Calculated properties

Compound  Space group  System  Functional  Remark  Result
FeMnTe2  P-4m2, #115  nanosheet, layer count 2  rev-vdW-DF2  -  work function 4.53 eV
C2MnO6  P2_1/c, #14  nanosheet, layer number N = 1  PBE+D3(BJ)  -  mean distance to the nearest neighbour 1.361 Å; height between the outermost atoms 2.633 Å; lattice constant a 6.791 Å; lattice constant b 7.734 Å
Mn2Ta Laves phase (10-10)  -  4.1 Å slab  PET-OMat-S (machine-learned potential)  -  surface energy 3.08 J/m2
CrSi4W (010)  C2/m, #12  9.4 Å slab  PBEsol  doubtful  mean distance to the nearest neighbour 2.463 Å; distance between the film's outermost nuclei 7.853 Å; shortest distance between two atoms 2.385 Å
MnP-type nickel germanide (010)  -  6.9 Å slab  PBEsol  -  surface energy 1.73 J/m2
As4CdZn  F222, #22  Te replacing As (Te(As)), 1-in-16 replacement  r2SCAN  -  lattice constant a 4.633 Å; lattice constant b 10.88 Å; lattice constant c 11.40 Å; mean distance from the doped site to its 4 nearest neighbours 2.786 Å; change in volume per atom 2.367 %
IrMoO4  P2_1/c, #14  -  PBEsol  -  formation energy -1.41 eV/atom
PbSnSSe  R3m  -  r2SCAN  doubtful: the k-points may have missed a band edge, or a crossing of bands  computed gap between filled and empty levels 0.086 eV